[PBE] CdHfCl6 in R3, two-dimensional structure, 3L (remark: doubtful: the reference from which the result counts may be unsound): E_vac − E_VBM = 8.04 eV
[LDA] SnSSe in C2/m, sheet, 2 layers: E_vac − E_VBM = 6.23 eV
[PBE+D3] Pb3C2Ge in P3m1, (11-20) surface plane, d_slab = 6.0 Å: E_vac − E_VBM = 3.58 eV
[PBE] t-zirconium oxide, (101) surface plane, d_slab = 8.8 Å: E_vac − E_VBM = 6.76 eV
[r2SCAN+D4] Sb4S3Te3 in Cm, two-dimensional structure, 2L (remark: doubtful): E_vac − E_VBM = 5.76 eV
[r2SCAN] TiWO5 in Pmn2_1, (100) surface plane, d_slab = 7.6 Å: E_vac − E_VBM = 7.27 eV
[PBEsol] GeSi4C in Cm, (010) surface plane, d_slab = 3.6 Å: E_vac − E_VBM = 5.05 eV
[HSE06] lithium selenogallate, (11-20)-oriented film, thickness ≈ 8 Å, indices referred to the ordered cell, Te substituted for the outermost Se: E_vac − E_VBM = 6.27 eV